* Zr3SSe5 [P3m1], +2% biaxial strain in the (0001) plane, other dimensions held: HSE06+D3(BJ) (remark: without LO-TO splitting) highest Γ-point phonon frequency 318 cm^-1
* cubic Cs3OI [Pm-3m]: r2SCAN+D4 mean atomic volume 40.0 Å³/atom
* AlB2-type zirconium boride [P6/mmm], shear strain of +6.75% between the [11-20] and [1-100] directions: r²SCAN electronic density of states near the Fermi level (within about 0.2 eV) 0.096 states/eV per atom, strain energy 38.60 meV per atom, τ_shear 17.63 GPa
* tetragonal CuBS2 [I-42d], (110) biaxial strain, ε∥ = +3%, ε⊥ = 0: LDA strain energy 22.74 meV per atom, mean in-plane normal stress in the tension-positive convention 8.603 GPa
* monoclinic CaZn3Te4 [Pm]: r²SCAN (remark: without LO-TO splitting) highest Γ-point phonon frequency 227 cm^-1
* rhombohedral Sn2AsS [R-3m], -3.6% uniaxial strain parallel to [11-20]: HSE06 (remark: without LO-TO splitting) highest Γ-point phonon frequency 163 cm^-1
* tetragonal MgNiGa [I4mm]: HSE06 elastic stiffness constant C13 56.07 GPa, elastic stiffness constant C33 109.8 GPa, elastic stiffness constant C44 72.64 GPa, ν (Hill average) 0.244, polycrystalline longitudinal sound velocity 5.125 km s⁻¹, transverse wave speed cT in a polycrystalline solid 2.984 km s⁻¹
* CsNaS [R-3m]: r²SCAN (remark: doubtful) directional harmonic mean hole mass ⟨1/mh*⟩⁻¹ 4.314 m0
* famatinite-type Cu3AsSe4, +1.6% uniaxial strain parallel to [001]: OFR2 mean atomic volume 21.2 Å³/atom
* orthorhombic CaMgRh2N2 [Fmmm]: r²SCAN enthalpy of formation -0.47 eV per atom
* HfSeS [P3m1], 1 + 1 superlattice: CAM-B3LYP calculated band-gap energy 4.03 eV
* orthorhombic aluminium arsenate [Cmmm]: PET-MAD-S 1.6+D3(BJ) (machine-learned potential) lowest ω_opt(Γ) (< 0 if imaginary) 182.1 cm^-1, mean κ_lat (T = 300 K) 50.58 W/mK, average lattice thermal conductivity of the isotopically pure crystal at 300 K 50.69 W/mK